DFT results

A substitutional platinum impurity at the silicon site in titanium silicocarbide (P6$_{3}$/mmc, no. 194) was studied in optB86b-vdW on r²SCAN geometries (remark: not checked against measurements), where its solution energy (against bulk Pt and bulk Si) equals 0.22 eV.
an extra W atom in amorphous Si3N4 (charge +2, Fermi level at mid-gap, mean over cells' lowest sites) was studied in r²SCAN+rVV10 on r²SCAN geometries (remark: not checked against measurements; a learned potential made the glass; the guest binds to a flaw of the glass in some cells; the glass settled further in some cells), where its solution energy (against bulk W) equals 3.87 eV and its solution energy (against a free W atom) equals -4.48 eV.
Within LAK on r²SCAN geometries, an In atom (bonded to 5 O; 3.61 Å from the defect) at an O vacancy holding one H (charge -1; as H on metal; the missing O was bonded to 3 Ga; nearest metals Ga at 2.0 Å, Ga at 2.2 Å, Ga at 2.2 Å, Ga at 3.4 Å and In at 3.5 Å) in amorphous In-Ga oxide (In:Ga = 1:5) (remark: such values missed their lab check, which had only other elements; a learned potential made the glass; it may ionize in a larger cell; metals trap two of the electrons, and in HSE06 such forms are almost never as stable as charge +1) is found to have a quadrupole coupling C_Q of ¹¹⁵In of -287 MHz.
Within HSE06 hybrid DFT, O interstitial near the amorphous Al$_{2}$O$_{3}$/amorphous SiO$_{2}$ interface (4.7 Å deep in the a-Al$_{2}$O$_{3}$ layer measured from interface 1, with bonds to 2 Al and 1 O when charged +1, and to 3 Al when charged -2) (remark: one site in one model; the defect moves or rebonds away from this site; its depth differs with its charge) is found to have a net spin moment (charge state -2) of 0.00 μB, a length of the O atom's shortest bond, to Al (charge state -2) of 1.811 Å and an intrinsic atomic orbital (IAO) charge of the O atom (charge state -2) of -0.91 e.
Within HSE06 hybrid DFT, a defect pair of a hafnium-site vacancy and silicon on the hafnium site in hafnium orthosilicate (I4$_{1}$/amd, no. 141) (charge -1, spin 1/2, about C1 symmetry, nucleus: O with 1 Si at 1.70 Å and 1 Hf at 2.36 Å, with the most spin) is found to have a principal ¹⁷O hyperfine value (smallest in size) of 87.8 MHz, a principal ¹⁷O hyperfine value (middle in size) of 91.0 MHz, a principal ¹⁷O hyperfine value (largest in size) of -301 MHz and a core-polarization part of the isotropic ¹⁷O hyperfine coupling of 110 MHz.
Within PBEsol ΔSCF on r²SCAN+rVV10 geometries, a surface Si atom (bonded to 4 Si, and to Ru of the adsorbate; 1.9 Å below the adsorbate-free surface's top heavy atom) beside reacted RuO4 (split into HO3Ru (with H from the slab, on Si) and O (on Si)) on Si(110), with one H on each top Si atom (coverage 0.80 per nm²) (remark: its lab check passed, but had no case like this; other products may be lower) is found to have a core-level Si 2p3/2 binding energy (from the vacuum level of the adsorbate-free surface, calibrated to one measured line) of 104.21 eV and a core-level Si 2p3/2 binding-energy shift (relative to the substrate's own line) of 0.18 eV.
Within r2SCAN meta-GGA, Hf on Al's site next to Si on Al's site in alpha-Al2O3 (R-3c) (charge 0, atom: O with 1 Si at 1.72 Å and 3 Al at 1.89 to 2.13 Å, 1.7 Å from the defect) is found to have a Bader charge of O (ground state) of -1.68 e and a change in the Bader charge of O (from the perfect crystal) of -0.01 e.
F bound to the Si vacancy in vanadium disilicide (P6$_{2}$22, no. 180) (F adjacent to 2 V and 4 Si) was studied in r2SCAN meta-GGA (remark: not checked against measurements), where its binding energy of interstitial F to the vacancy (positive if they attract, without zero-point energy) equals 3.10 eV and its binding energy of interstitial F to the vacancy (positive if they attract, with zero-point energy) equals 3.13 eV.
the reaction Ru(cymene)(chd)* → Ru(cymene)* + chd* on Ru(10-15) precovered with 11.8 H per nm² (1.69 nm² cell, chd: 1,3-cyclohexadiene, cymene: p-cymene) was studied in harmonic transition-state theory on optB88-vdW//rev-vdW-DF2 (remark: the same calculation in rev-vdW-DF2 missed its lab check on clean surfaces' barriers; the barrier may be far too high, as the path may not begin at the reactant's lowest pose; may be too fast, as any rise to the separated fragments isn't counted), where its log10 of the reaction probability per collision from the gas (300 °C, if the layer doesn't block it) equals 0.0.
Within r²SCAN+rVV10, antipolar o-HfO$_{2}$ (Pbca) with 6.25% of cation sites occupied by Al and 6.25% by Nb (epitaxially strained to the (001) plane of the polar phase at -2% biaxial strain, in its own lowest-energy orientation, single Hf$_{28}$Al$_{2}$Nb$_{2}$O$_{64}$ SQS) is found to have an effective coordination number of O of 3.3 and a mean bond length of O of 2.111 Å.
one N2 molecule on free-standing monolayer h-BN with a ten-atom hole (two fused rings) whose 8 rim atoms each carry one H (the relaxed defect's two sides differ, and one is called the upper) was studied in RPBE-D3(0) on r²SCAN+rVV10 geometries (remark: r2SCAN+rVV10 missed its lab check on the few such cases measured; partly strain, at r2SCAN+rVV10's lattice constant), where its barrier to pass through the sheet from its deepest physisorption well equals 0.15 eV.
Within r2SCAN meta-GGA, a defect pair of a substitutional silicon impurity at the hafnium site and a substitutional niobium impurity at the hafnium site in monoclinic hafnia (P2$_{1}$/c, no. 14) (net spin moment: 2 μB for charge -1, 1 μB for charge -2, metastable defect configuration for charge -2) (remark: the host also self-traps holes; such energies were too low in their lab check) is found to have a vertical emission energy if radiative (hole capture at charge -2) of 3.82 eV.